| Compound | Space group | System | Method | Remark | Result | experiment |
|---|---|---|---|---|---|---|
| orthorhombic perovskite CaMnO₃ | - | - | DFT-HSE06 | without scattering by spins | a-axis lattice thermal conductivity at 300 K (BTE, HSE06) 8.88 W m⁻¹ K⁻¹; HSE06 phonon thermal conductivity in the b direction at 300 K from Boltzmann transport theory 8.54 W m⁻¹ K⁻¹; lattice thermal conductivity along the c axis at 300 K (BTE, HSE06) 8.32 W m⁻¹ K⁻¹; Tr(κL)/3 of the isotope-pure crystal at 300 K from the phonon Boltzmann equation with HSE06 8.64 W m⁻¹ K⁻¹; lattice thermal conductivity (LTC) along the highest-LTC direction, HSE06-BTE, 300 K 8.88 W m⁻¹ K⁻¹ | thermal conductivity = 3.5 W/(m K) (orthorhombic perovskite, undoped, approximate) |
| SrPdIn₂ | No. 63 | (170) facet | r2SCAN+rVV10 | - | work function 3.2 eV | - |
| K₃GdI₆ | No. 14 | - | DFT-r2SCAN | - | calculated bandgap 2.7 eV | - |
| Lu₃Al | No. 194 | (10-13) facet | DFT-r2SCAN | - | work function 3.4 eV | - |
| InAsSe | No. 62 | - | Kwant, on bands from HSE06 with spin-orbit coupling | - | forward peak current density of the tunnel junction 1.8 log₁₀ of A/cm²; tunneling resistance-area product (RA) at zero bias -3.7 log₁₀ of Ω cm²; tunnelling current at a reverse bias of 0.3 V 4.38 log₁₀ of A/cm² | - |
| Rb₃GdBr₆ | No. 5 | - | DFT-r2SCAN | - | modulus of elasticity in shear 4 GPa; Young's modulus E 10 GPa | - |
| ZrSnF₆ | No. 67 | - | r2SCAN+rVV10, without spin-orbit coupling, over all directions | - | electron effective mass m* 2.42 m₀ | - |
| RhTi₃S₆ | No. 148 | (2-1-13) facet | DFT-r2SCAN | - | specific surface energy 0.6 J/m² | - |